First-principles data

Ag2TeSe2S [Cc] was studied in r2SCAN+rVV10, where its principal component of the electric field gradient at the tellurium site equals -18.0 ×10²¹ V/m², its Te-site field-gradient asymmetry parameter equals 0.58, its principal component of the electric field gradient at the sulfur site equals 17.2 ×10²¹ V/m², its S-site field-gradient asymmetry parameter equals 0.05, its magnitude of the S quadrupole coupling constant equals 28.9 MHz and its highest zero-field quadrupole resonance frequency of the S nuclei equals 14.5 MHz.